Calculated properties

Task: estimate the rev-vdW-DF2//r²SCAN+rVV10 result for the reaction InI* + F* + HI(g) → InI2* + HF(g) at a top In atom (originally bonded to 6 F) on InF$_{3}$ (01$\bar{1}$2) surface (surface unit cell of 1.17 nm²) (remark: not checked against measurements; a state may be metastable).
Answer: reaction energy of the ligand's uptake -0.08 eV